Computed values

* V_O with 2 N substituting for 2 adjacent O, near the amorphous Al₂O₃/amorphous SiO₂ interface, 0.6 Å into the a-Al₂O₃ from interface 1: TASK (remark: one site in one model; a metastable level in HSE06; involves a charge at which two N have bonded as N2 or its anion; the defect moves or rebonds away from this site; a nearby site is lower; a lower state of another sort isn't counted; includes a wider rearrangement of the stack; an unsure charge correction; the same calculation in HSE06 missed its lab check) transition level above valence band of amorphous Al2O3 (+3/+2) 1.12 eV